| formula | space group | system | lab value | method | remark | result |
|---|---|---|---|---|---|---|
| rhombohedral perovskite GaLaO₃ | - | (0001) plane strained biaxially by +1.5% | - | PBEsol | - | strain along the (0001) plane normal -0.988 % |
| FeB₂N₃ | R32, No. 155 | (0001) plane strained biaxially by -2.4% | - | rev-vdW-DF2 | - | maximum site-projected spin moment 0.691 μB; ΔE vs. the undeformed cell 22.08 meV per atom; average in-plane normal stress (+ tensile, − compressive) -16.79 GPa |
| TiMo2ReS8 | P-6m2 | +3% shear strain between [11-20] and [1-100] | - | SCAN | doubtful | N(E) within ~0.4 eV of E_F 0.263 states/eV per atom |
| ordered Zr₀.₅Ti₀.₅VO₄ | Cm, No. 8 | - | - | PBE | doubtful: it includes the strain energy of another functional's geometry | formation enthalpy -2.82 eV atom⁻¹ |
| MoTe₂ | - | sheet, -0.5% in-plane biaxial strain | - | r2SCAN | without LO-TO splitting | highest phonon wavenumber at q = 0 (without LO–TO splitting) 293 1/cm |
| Fe₂Si | P6₃/mmc, No. 194 | - | Fe2Si (phase not stated): formation enthalpy = -77.9 kJ/mol, or -0.269 eV/atom | MACE-MPA-0 (machine-learned potential) | - | formation enthalpy -0.31 eV atom⁻¹ |
| Sc2InGaO6 | R3 | +3% uniaxial strain along [1-100] | - | PBEsol | - | minimum optical phonon frequency ω_min at the Γ point (imaginary modes negative) 144.3 1/cm; average high-frequency dielectric constant 4.809; polarization-averaged long-wavelength refractive index 2.193 |
| W3S4Se2 | - | sheet, +2.4% biaxial strain in its plane | - | GLLB-SC | - | conduction-band effective mass 0.28 m₀ |
| B2 RhAl | Pm-3m | - | - | PBE | - | elastic stiffness c44 109.0 GPa; ν_H 0.299; polycrystalline P-wave velocity 6.313 km/s; polycrystalline transverse sound velocity 3.383 km/s; Θ_D (elastic) 472.2 K |
| La₂MgO₄ | I4/mmm, No. 139 | (001) plane strained biaxially by +1.6%, remaining dimensions unchanged | - | HSE06@PBE | - | calculated bandgap energy 4.28 eV |
| Zr2VC | P63/mmc | - | - | PET-OMat-S (machine-learned potential) | - | polycrystalline shear modulus in the Voigt-Reuss-Hill approximation 45.09 GPa; Hill-averaged Young's modulus 120.0 GPa; elastic stiffness c11 204.1 GPa; elastic stiffness c12 97.27 GPa; elastic stiffness c13 78.33 GPa; elastic stiffness c33 163.2 GPa |
| ordered Cd₀.₅Zn₀.₅O | P4̄m2, No. 115 | - | - | HSEsol | - | calculated bandgap energy 1.31 eV |
| AlH3 | R-3c | at 1.5 GPa | - | r2SCAN | - | minimum optical phonon frequency ω_min at the Γ point (imaginary modes negative) 329.7 1/cm |
| LuLaO₃ | P3m1, No. 156 | - | LuLaO3 (perovskite, Pnma): optical gap = 5.6 eV | HSE06 | - | calculated minimum direct energy gap 5.936 eV |
| CoCu3 | Pmmm | - | - | PET-OMat-S (machine-learned potential) | - | minimum optical phonon frequency ω_min at the Γ point (imaginary modes negative) 121.0 1/cm |
| half-Heusler TiPtSn | F-43m | +3% biaxial strain in the (001) plane, other dimensions held | - | HSE06 | - | calculated minimum direct energy gap 2.006 eV |